| formula | space group | theory | remark | formation energy [eV per atom] |
|---|---|---|---|---|
| Heusler HfRh2Al | - | optB88-vdW | - | -1.03 |
| In2Ga2SbAs3 | #8 | HSE06 hybrid DFT | - | -0.34 |
| Ca4AsSe2Cl | I4/mmm | PET-MAD-S 1.6 (machine-learned potential) | - | -2.13 |
| CsMg2Zn2As3 | Pmmm | PET-OMAD-S+D3(BJ) (machine-learned potential) | - | -0.47 |
| K2Rb2SeTe | #160 | DFT-LDA | - | -1.17 |
| Ca2SnGeSe4 | #10 | RPA@r²SCAN | - | -1.19 |
| Lu2Ni2Te | #187 | HSE06 hybrid DFT | doubtful: it includes the strain energy of another functional's geometry | -0.79 |
| NbTa2Mo6 | #162 | HSE06 hybrid DFT | - | -0.11 |
| LaRuCoB2 | #119 | r2SCAN meta-GGA | - | -0.49 |
| Co2NbSi3 | #115 | GGA-PBEsol | - | -0.54 |
| Pb5S2Se3 | #71 | PET-OMat-S (machine-learned potential) | - | -0.56 |
| Ti2NbCu6 | P6/mmm | mBEEF | - | -0.11 |
| Ge7C3 | Imm2 | r2SCAN meta-GGA | - | 0.53 |
| Mo2Sn3Si | #42 | PET-OMat-S (machine-learned potential) | - | 0.08 |
| NbPtCu | #187 | optB88-vdW | - | -0.39 |
| SrAlInSnO6 | #146 | HSE06 hybrid DFT | - | -2.28 |